Calculated properties

Compound & Space group & Theory & Result \\
\hline
Co1 I1 Se1 & Pmmn & r2SCAN+rVV10 & density of states at the Fermi level with spin-orbit coupling 0.30 per eV per atom \\
B2 Dy2 Na2 O10 Te1 & P2$_1$/c & DFT (r2SCAN) & energy separation ΔE to the next valence band 0.00 eV \\
Br2 Cl4 Rb2 Re1 & I4/mmm & r2SCAN+rVV10 shifted to the HSE06 gap & zero-frequency electronic refractive index 1.89; ε$_∞$ 3.58; real refractive index (589 nm) 1.96; zero-frequency electronic birefringence Δn(0) 0.076; birefringence at a wavelength of 589 nm 0.101; Abbe number 15 \\
Fe2 Pd9 Sb1 & P4/mmm & r2SCAN + spin-orbit coupling & magnetocrystalline anisotropy coefficient -0.33 MJ/m³; magnetocrystalline anisotropy energy -0.19 meV per magnetic atom \\